First-principles data

formula	case	functional	remark	ΔE_ads (negative means binding) [eV]
XeF2/α-cristobalite SiO2(101), surface groups: 2.4 OSiMe3 nm⁻² + 2.4 OH nm⁻²	adsorbed without dissociation, 0.61/nm²	HSE06-D3//r2SCAN+rVV10	not checked against measurements; distant slab atoms move, so it may depend on the cell's size; one of several forms of this termination; at best metastable, as a reacted form is lower in r2SCAN+rVV10	-0.55